Calculated properties

| formula | space group | case | method | remark | result |
|---|---|---|---|---|---|
| aqueous-phase scission of the silicon–nitrogen bond in SiF₃-NHBH₂ (a molecular model for SiBN) by the HF₂⁻ ion | - | 3 additional explicit H₂O, etchant at 1 mol L⁻¹, associative reaction path | DLPNO-CCSD(T)/CBS//B3LYP-D4 plus ωB97M-V/SMD solvation | this method missed its lab check; no saddle was found, so a constrained structure stands in for it | G(TS1) − G(separated reactants) for Si–F formation at 25 °C 31.8 kJ/mol |
| supported Pd_3 cluster on θ-TaN(0001) terminated by a complete NH layer at the next N positions | - | minimum-energy configuration found, non-reacted with the surface | RPBE | the same calculation in r2SCAN+rVV10 missed its lab check; this method wrongly makes the bulk metal magnetic; a cluster changed between flat and heaped in this method; an idealized termination; the flat form isn't level | energy per metal atom referenced to the bulk phase of the metal 1.85 eV |
| clean (110) surface of rutile-phase SnO₂ following HF adsorption to a coverage of 7.0 molecules/nm² | - | surface unit cell of 1.29 nm² | r2SCAN+rVV10 | from a provisional projection; sensitive to the slab's thickness | mean ICOHP per F–Sn bond, added F with 1 Sn neighbours -5.12 eV; ICOBI bond index of the F–Sn bonds, averaged over added F with Sn coordination number 1 0.48 |
| wurtzite GaN | P63mc | Pb on Ga's site, charge -1, no free-carrier scattering, averaged over directions | HSE06 (partly with r2SCAN force constants) + T-matrix and Boltzmann transport | the same calculation in r2SCAN missed its lab check on dopants that give free carriers; the defect's scattering is probably a little low; rough, as it's largely extrapolated to long waves | κph (T = 300 K, n_def = 1 × 10²¹ cm⁻³) 23.2 W/m·K |
| polar orthorhombic (Pca21) HfO2 with La on 6.25% of the cation sites and Nb on 6.25% of the cation sites | - | clamped to the polar phase's (001) plane at -2% biaxial strain, in its own lowest orientation, one quasi-random Hf28La2Nb2O64 cell | r2SCAN+rVV10 | - | average QTAIM atomic charge of La 2.15 e; average QTAIM atomic charge of Hf 2.73 e; average QTAIM atomic charge of Nb 2.87 e; average QTAIM atomic charge of O -1.35 e |
| pristine rhodium (111) substrate | - | surface Rh atom (bonded to 9 Rh, and to N of the adsorbate; 0.1 Å above the adsorbate-free surface's top heavy atom; one of 3 alike) beside the adsorbed product of the step NMe2* → NMe* + CH3* (earlier: NMe2 is adsorbed alone), adsorbed at an areal density of 1.01/nm² | PBEsol ΔSCF on r2SCAN+rVV10 geometries | its lab check passed, but had no case like this; the product may have lower forms | binding energy of the Rh 3d5/2 photoemission line (zero at the Fermi level, calibrated using one measured line) 307.17 eV; Rh 3d5/2 core-level shift with respect to the substrate line -0.05 eV |
| the gas-phase ligand exchange MoBr4 + SiH2I2 → MoBr3I + SiH2BrI | - | - | ωB97M-V//ωB97X-D3(BJ) | not checked against measurements | H(products) − H(reactants) at 298 K -9.1 kJ/mol; ΔG of reaction at 100 °C and 1 bar -14.8 kJ/mol; ΔG of reaction at 200 °C and 1 bar -16.4 kJ/mol; ΔG of reaction at 300 °C and 1 bar -17.9 kJ/mol; ΔG of reaction at 400 °C and 1 bar -19.5 kJ/mol |
| reaction Ti(CH3)2(Cp)* → Ti(CH3)(Cp)* + CH3* on Si-terminated TiSi(210) (axes b < c < a) | - | - | r2SCAN+rVV10//rev-vdW-DF2 | this method puts whole depositions too far uphill | reaction energy E_rxn, non-interacting separate adsorbates -0.20 eV |
| gallium vacancy near the interface of SiO₂ with the two polar faces of GaN | - | GaN (0001) Ga-face against SiO₂, interface 1, 0.6 Å into GaN, site bonded to 3 N + 1 O | HSE06 | one site in one model; includes a wider rearrangement of the stack; this method missed its lab check; includes rebonding | configuration-coordinate difference ΔQ between the +1 and -2 charge states 29.4 amu^½ Å |
| isolated slab with 6 metal-atom layers built from bulk antipolar Pbca Hf₀.₅Zr₀.₅O₂ in the (100) orientation | - | indexed using lattice parameters 10.0, 5.2 and 5.1 Å, alternating planes of hafnium and zirconium, uptake of 1 NH₃ per 27 Å² cell on each face | HSE06 on r2SCAN+rVV10 geometries | not checked against measurements | γ_surf (mean of both faces, relative to the crystal and free NH3 at 0 K) 1.0 J/m2; E_form from bulk monoclinic P21/c and free molecular NH₃ at 0 K 338.5 meV per cation; parent-crystal ΔE vs. bulk monoclinic (P21/c) 55.4 meV per cation |
| Hf₀.₅Zr₀.₅O₂ in the polar orthorhombic Pca2_1 phase | - | (101)-oriented film at -2% biaxial strain, single Hf₁₆Zr₁₆O₆₄ special quasirandom structure, lowest unconstrained polarization-switching path found for 32 formula units | PBEsol | not checked against measurements | ΔEsw (switching barrier) 29.5 meV per formula unit |
| Y₂O₃ (amorphous) | - | reaction Y-O + NH3 → Y-NH2 + H-O of one molecule with one Y-O bond, for one 2.44 Å Y–O linkage taken as typical, its attacked Y having 6 bonds to O and its outgoing O bridging 4 Y at 100°, 106° and 142° to the linkage | PBE0-D3(BJ) on r2SCAN+rVV10 geometries | a learned potential made the glass | calculated zone-center band gap of the bare supercell before adding the molecule 5.95 eV; calculated zone-center band gap of the supercell with the intact molecule next to the reaction site 6.12 eV |
| diamond cubic Si | Fd-3m | Au on Si's site next to B on Si's site, in its lowest form at each charge | r2SCAN | the spin is unsure; the pair may not be bound | relaxation volume for q = -1, EF at the VBM -13.8 Å^3; Ω_rel for q = -1 with EF at the conduction-band minimum -11.0 Å^3; biaxial strain coefficient of the formation energy ((001) plane, tensile strain positive) in charge state -1, Fermi energy at the valence-band maximum 106 meV/%; lowest slope of formation energy vs. tensile strain among defect orientations, uniaxial stress along [110], charge -1, Fermi level at the valence band maximum 42 meV/%; strain coefficient of the formation energy (tension positive) for uniaxial loading along [110] with free lateral relaxation, most positive over orientations, charge -1, Fermi level at EV 58 meV/% |
| supported Pt_3 cluster on NH₂- and NH-covered β-Si₃N₄(10-10) (4.5 and 4.5 per nm², respectively) | - | minimum-energy configuration found, non-reacted with the surface | PBEsol | the same calculation in r2SCAN+rVV10 missed its lab check; may include a change of the surface itself; the program warned about an electronic state | mean adsorption energy per atom relative to free atoms (positive = exothermic) 4.35 eV |
| 4H-SiC | - | C-site vacancy next to a Cl dopant on a C site, 4H phase, +3 charge state, occupying two C sites, one coordinated by 4 Si at 1.89 Å and the other by 4 Si at 1.88–1.90 Å | r2SCAN | such values missed their lab check | initial-state C 1s core-level shift (CLS) in binding energy vs. pristine bulk, mean over 2 atoms 2.6 Å from the defect centre 1.35 eV; initial-state C 1s core-level shift (CLS) in binding energy vs. pristine bulk, mean over 2 atoms 2.7 Å from the defect centre 1.54 eV; initial-state C 1s core-level shift (CLS) in binding energy vs. pristine bulk, mean over 2 atoms 3.4 Å from the defect centre 1.38 eV; defect-induced change in the 1s binding energy of one carbon atom 3.5 Å from the center of the defect (initial-state model, relative to the perfect crystal) 1.33 eV; initial-state C 1s core-level shift (CLS) in binding energy vs. pristine bulk, mean over 2 atoms 4.0 Å from the defect centre 1.19 eV; defect-induced change in the 1s binding energy of one carbon atom 4.5 Å from the center of the defect (initial-state model, relative to the perfect crystal) 1.14 eV |
| TiSi₂O₆ (amorphous) | - | one H2O molecule, at one cell's bottleneck, in a ring of 4 Ti, 5 Si and 9 O atoms, centred 1.92 Å from the nearest atom of the undisturbed glass, closest contact H to O 2.21 Å | transition-state theory on r2SCAN+rVV10 | not checked against measurements; a learned potential made the glass; a lower path may be missing; uncertain by an order of magnitude or more; a real film may be far more permeable | log10 P at 200 °C for that cell (dilute-gas permeability P in mol/(m·s·Pa)) -15.4; log10 P at 400 °C for that cell (dilute-gas permeability P in mol/(m·s·Pa)) -15.4; log10 P at 900 °C for that cell (dilute-gas permeability P in mol/(m·s·Pa)) -15.2 |
| alpha-Al₂O₃ | - | Ag dopant on an Al site, total magnetic moment 1 μB for q = +1 and 2 μB for q = 0 | HSE06 | such energies were too low in their lab check | classical (Franck-Condon) emission energy for radiative electron capture at charge +1 5.56 eV; vertical photoionization energy for electron emission from charge state 0 7.73 eV; classical (Franck-Condon) emission energy for radiative hole capture at charge 0 0.39 eV; vertical absorption energy for exciting a valence band electron to the defect at charge +1 2.55 eV |
| amorphous In-Ga-Zn oxide (In:Ga:Zn = 1:1:4) | - | O atom (bonded to 1 Ga and 3 Zn; 3.46 Å from the defect) at an O vacancy with one H 4.2 Å away (charge -1; as H on metal; the missing O was bonded to 4 Zn; the metals nearest to the vacant site are Zn at 1.5 Å, Zn at 1.7 Å, In at 2.1 Å, Zn at 2.7 Å and Zn at 3.3 Å) | r2SCAN | such values missed their lab check; a learned potential made the glass; it may ionize in a larger cell; metals trap two of the electrons, and in HSE06 such forms are almost never as stable as charge +1 | nuclear quadrupole coupling constant C_Q of ¹⁷O 2.21 MHz; EFG asymmetry parameter η 0.62 |
| amorphous phase of InGaZnO₄ (270 K/ps quench) | - | metal atom (of those within 4 Å) whose 1s level changes most at interstitial H (charge +1) | LAK on r2SCAN geometries | such values missed their lab check; a learned potential made the glass; some sites include a lasting rearrangement of the glass | mean absolute ⁷¹Ga quadrupolar coupling constant C_Q over 14 sites where that atom is Ga 16.7 MHz; lowest gallium-71 quadrupolar coupling magnitude C_Q across 14 sites where the atom is gallium 6.3 MHz; largest magnitude of the ⁷¹Ga quadrupole coupling constant C_Q over 14 sites where the metal is Ga 28.6 MHz; standard deviation (1σ) of the magnitude of the ⁷¹Ga quadrupolar coupling constant C_Q over 14 sites where that atom is Ga 6.8 MHz; ⁷¹Ga mean absolute C_Q over 10 sites bonded to 4 O 16.6 MHz; ⁷¹Ga mean absolute C_Q over 4 sites bonded to 5 O 16.9 MHz |
| shorted metal-ferroelectric-metal structure of Pca2_1 Hf₀.₅Zr₀.₅O₂(001) with O-terminated IrO₂(100) as top and bottom electrodes | - | 8 cation planes thick, ordered alloy, rutile IrO2 strained to fit the film, abrupt single-domain model, polarization counted from cubic fluorite, with 1/2 N added for each outermost cation at its top interface, polarized away from the top interface, at the interface that the polarization points away from | r2SCAN+rVV10 | not checked against measurements; an electrode reconstructed; the film reconstructed here | areal density of N-N bonds 1.3 per nm²; shortest length of N-N bonds 1.12 Å; mean length of N-N bonds 1.12 Å; areal density of N-O bonds 1.3 per nm²; shortest length of N-O bonds 1.30 Å; mean length of N-O bonds 1.30 Å |
| the reaction Mo(acac)* + O* → Mo* + CH3C(O)2CHC(CH3)O* on Mo(111) | - | acac: acetylacetonate | r2SCAN+rVV10//rev-vdW-DF2 | the same calculation in rev-vdW-DF2 missed its lab check; the saddle is only one stage's, and another may be higher; DFT didn't follow the whole path | activation barrier from reactants adsorbed at infinite separation 1.76 eV |
| one adsorbed Ag atom on an Ru(10-10) substrate | - | - | PBEsol | - | nearest-neighbor Ru distance at the lowest-energy site 2.73 angstrom; height above the topmost atom of the clean surface at the most stable adsorption site 1.70 angstrom; Bader charge at the most stable site -0.01 e; magnitude of the adatom's Hirshfeld magnetic moment (spin only) at the lowest-energy site 0.00 μB |
| pristine (0001) facet of Co | - | ordered monolayer of the alkyne C20H38 (R-C≡CH → RCC* + ½ H2, R = octadecyl), coverage 3.81 molecules nm⁻², 1 per surface cell | optB88-vdW on rev-vdW-DF2 geometries | not checked against measurements; noisy by about 0.05 eV | work function Φ of the uncoated substrate 5.24 eV |
| Pt-Al compound Pt₂Al₃ | P-3m1 | free-standing (10-10) nanofilm (thickness 0.44 nm), 4-atomic-layer slab, Al termination on both surfaces, 300 K, current ∥ [1-210] | PBEsol + non-self-consistent spin-orbit coupling on rescaled r2SCAN geometries | not checked against measurements; very sensitive to the Fermi level | ballistic conductance per unit width 2.19 G₀/nm; area-specific ballistic conductance G_bal/A 0.389 ×10¹⁵ S/m²; ballistic G/A as a fraction of the bulk value 0.813; conductivity ratio σ/σ_bulk assuming equal, constant relaxation times 0.496 |